Simulation summary

r2SCAN predicts that Rb$_{2}$AgAuF$_{8}$ [Fmmm, No. 69] has a crystal density of 4.66 g/cm³, an energy relative to competing phases of 0 meV atom⁻¹ and a crystal binding energy relative to isolated atoms of 3.17 eV/atom.
r2SCAN predicts that Mn3CBi [Pm-3m] has a crystal density of 8.66 g/cm³, an energy relative to competing phases of 108 meV atom⁻¹, a crystal binding energy relative to isolated atoms of 3.87 eV/atom and a density of states at the Fermi level of 0.54 per eV per atom.
r2SCAN predicts that Gd$_{3}$Pd$_{2}$P$_{4}$ [R-3m, No. 166] has a formation energy of -1.35 eV/atom.
a study of an altermagnet's splitting in HSE06 (with r2SCAN+U's k-mesh correction) gives KMn2O(BO3) [C2] (remark: from a coarse k-mesh) a mean altermagnetic spin-splitting energy calculated with the HSE06 hybrid functional of 0.024 eV.